Calculations on the initial uptake of Mo(CO)6 after the inhibitor butylphosphonic acid (100 Pa; a layer with a one-molecule gap in each cell wherever it stays) on Mo(110) (clean) vs. a-SiO<sub>2</sub> (4.1 OH nm⁻²) (precursor at 10 Pa) with transition-state theory on optB88-vdW//r²SCAN+rVV10 (no better than guessing on published processes) (remark: r2SCAN+rVV10 missed its lab check on sticking probabilities; first steps on ideal surfaces, not a film's selectivity; one patch of a glass that a learned potential made; the slab has a lower form; this approach missed its lab check on selectivity; uptake on Mo(110) may be too low; uptake on SiO2 may be too high) yield an orders of magnitude by which uptake on Mo(110) is faster than on SiO<sub>2</sub> at 250 °C of -53.0.